- PbTi2SnO6 (space group Amm2), +2.4% biaxial strain in the (001) plane: mBEEF (remark: doubtful: it relaxed to a cell whose proportions differ from the given one's by over 8%) E_strain 9.527 meV/atom, mean in-plane normal stress in the tension-positive convention 4.326 GPa
- Ca2NbN3 (space group C2/c): DFT-HSE06 lowest optical-branch frequency at the BZ center (negative for an imaginary mode) -41.44 cm-1
- Mo3PtSe8 (space group R-3): MACE-MPA-0 (machine-learned potential) (remark: without LO-TO splitting) highest phonon wavenumber at q = 0 (without LO–TO splitting) 171 cm-1
- As1 Cs1 Li4 Na1 P1 (space group Pmm2): DFT-PBEsol lowest optical-branch frequency at the BZ center (negative for an imaginary mode) 58.54 cm-1
- Cd6 Se1 Te5 (space group Cm), +2.25% equibiaxial strain in (010), other strain components zero: MACE-MPA-0 (machine-learned potential) lowest optical-branch frequency at the BZ center (negative for an imaginary mode) 28.32 cm-1
- Ag2CaSiTe4 (space group I-42m): TM hole effective mass m_h* harmonically averaged over directions 0.440 m_0
- La2 O1 Sn2 Y2 (space group I4/mmm): DFT (LDA) average volume per atom 25.3 Å³ per atom
- alpha-V2O5 (space group Pmmn), +1% biaxial strain in the (001) plane, other dimensions held: DFT-PBEsol ε(0) 18.9 [observed: unstrained V2O5 (Pmmn): static permittivity 14]
- O4 Pb1 Sr3 (space group Amm2): r2SCAN+rVV10+SOC average volume per atom 17.2 Å³ per atom
- HfCoGe2 (space group P4/nmm): DFT (LDA) DOS near E_F (about ±0.2 eV) 0.533 states/eV per atom
- B1 I1 Mg2 N2 (space group C2/c): B3LYP lowest optical-branch frequency at the BZ center (negative for an imaginary mode) 64.01 cm-1
- Pt5IrSi3 (space group Amm2): DFT-PBEsol E_f -0.62 eV/atom